Calculated properties

AlZn4Y5 [P4/mmm, no. 123] / DFT-r2SCAN / K0: 66 GPa
Sm2MgGe2 [P4/mbm] / DFT-r2SCAN / K0: 75 GPa
ordered Ba0.5Sr0.5Ga [P4/mmm, no. 123] / DFT-r2SCAN / λ_dip (reflectance): 630 nm / reflectance at the local minimum of the reflection spectrum: 58 %
stillwellite-type barium borophosphate / DFT-r2SCAN / ratio of bulk to shear moduli (K/G): 1.91 / compressional wave velocity: 6.01 km s⁻¹ / transverse wave speed cT: 3.34 km s⁻¹ / Debye-averaged speed of sound: 3.72 km s⁻¹ / Debye temperature: 473 K / minimum lattice thermal conductivity κ_min: 1.3 W/(m K)